{"compound": "orthorhombic BiTi8O7", "space_group": "Cmmm", "system": "aluminum dissolved at low concentration", "method": "r²SCAN", "remark": "it replaces Bi; with a chemical potential of -0.05 eV for the replaced atom", "solution energy relative to the elemental solute [eV]": -1.03}
{"compound": "monoclinic ZrO2", "system": "Al_Zr-Sc_Zr", "method": "HSE06", "net magnetic moment of the defect with charge -2 [μ_B]": 0}
{"compound": "rhombohedral Sc4N3", "space_group": "R-3m", "system": "(0001) facet, Sc-terminated, with N beneath", "method": "r²SCAN", "vacuum work function [eV]": 4.71}
{"compound": "alpha-GaN", "system": "Ge_Ga-Sc_Ga", "method": "HSE06", "remark": "shallow levels aren't counted", "only stable defect charge [e]": 1}
{"compound": "cubic YSc3O6", "space_group": "Ia-3", "system": "v_Sc defect", "method": "r²SCAN with HSE06 band edges", "ZPL (e⁻ capture at q = -2) [eV]": 3.66, "reorganisation energy λ for electron capture by a centre of charge -2 [eV]": 1.19, "average phonon energy for electron capture in charge state -2 [meV]": 55, "lower limit of the Huang-Rhys parameter for electron capture at q = -2": 21.4, "classical barrier for electron capture by multiphonon emission at a center of charge -2 [eV]": 1.28, "emission maximum assuming radiative electron capture by a center of charge -2 [eV]": 2.47}
{"compound": "tetragonal DyB2C2", "space_group": "P4/mbm", "system": "(1 0 1) facet, BC-terminated, with BC beneath", "method": "r²SCAN", "vacuum work function [eV]": 4.04}
{"compound": "triclinic InSe3", "space_group": "P1", "system": "F_Se defect, 1a site at x = 0.56, y = 0.9, z = 0.86, growth conditions giving the lowest defect formation energy", "method": "r²SCAN+rVV10 with HSE06 band edges", "energy of formation for net charge +1 with the electron chemical potential at the VBM [eV]": 0.46, "energy of formation for net charge 0 with the electron chemical potential at the VBM [eV]": 1.48, "energy of formation for net charge -1 with the electron chemical potential at the VBM [eV]": 1.61}
{"compound": "double perovskite Sr2ZnMoO6", "space_group": "I4/m", "system": "(1 1 2) facet, terminated by 2 O, with O beneath", "method": "r²SCAN", "calculated surface band gap [eV]": 2.12}
{"compound": "CaMn4Al8", "space_group": "I4/mmm", "system": "(110) surface, ending in CaMn2 over 2 Al, 2 Al and 2 Mn", "method": "r²SCAN", "vacuum work function [eV]": 3.30}
{"compound": "orthorhombic Mg3Nb2O8", "space_group": "Cmce", "system": "N_O defect, Wyckoff site 8f, x = 0, y = 0.0, z = 0.24", "method": "HSE06", "donor level (0/+) above E_v [eV]": 1.30, "donor level (0/+) below E_c [eV]": 4.81, "acceptor level (-/0) above E_v [eV]": 2.23, "acceptor level (-/0) below E_c [eV]": 3.88}
{"compound": "CuIn2PSe2", "space_group": "I-4m2", "system": "neutral Se vacancy, Se-rich", "method": "r²SCAN+rVV10", "ΔE_f [eV]": 2.50}
{"compound": "GaAs", "system": "interstitial vanadium diffusion, zinc-blende, doubly positive, unpaired electrons: 3", "method": "HSE06", "migration energy for three-dimensional diffusion [eV]": 1.50}
{"compound": "tetragonal SrCaMo2O8", "space_group": "I-4m2", "system": "(1 0 0) facet, terminated by 2 O, with SrCaMo2O4 beneath, from the bulk band edges", "method": "r²SCAN", "E_vac − E_CBM [eV]": 3.78}
{"compound": "rhombohedral RbPaCl6", "space_group": "R-3m", "method": "r²SCAN+rVV10", "E_form [eV per atom]": -2.27}
{"compound": "chalcopyrite ZnGeP2", "space_group": "I-42d", "system": "Zn vacancy", "method": "r²SCAN with HSE06 band edges", "remark": "further charges may be stable", "transition level (2-/+) above E_v [eV]": 0.45, "transition level (2-/+) below E_c [eV]": 1.44}
{"compound": "trigonal CeAs2O6F2", "space_group": "P-3m1", "method": "r²SCAN+rVV10", "single-layer strain on separation from the parent crystal [%]": -1.1, "center-to-center distance between adjacent layers in the bulk [angstrom]": 5.10, "closest interlayer contact distance [angstrom]": 3.06}